a free-standing (111) film of 6 cation layers cut from polar orthorhombic (Pca21) HfO2, polar axis c, with 1 × (OH⁻ added on the positive face and H⁺ added on the negative face), doped with 1 La for Hf and 1 interstitial H per 45 Å² cell, dopants in the outermost cation layer at the polarization's positive face; r2SCAN on r2SCAN+rVV10 geometries (remark: not checked against measurements; includes a lasting rearrangement of the host; sensitive to the arrangement of H); change in vacuum-level discontinuity on dopant incorporation (surface with positive polarization charge minus surface with negative polarization charge) -0.73 eV
carbon interstitial in an amorphous Al2O3 capacitor stack with Ru(0001) electrodes, separation of 1.1 Å from the electrode's top atomic plane facing interface 1, areal concentration 10.5×10¹³ cm⁻²; LAK (remark: one site in one model); defect-to-electrode electron transfer (Bader charge analysis) -0.67; net atomic charge of C from Bader analysis -0.74 e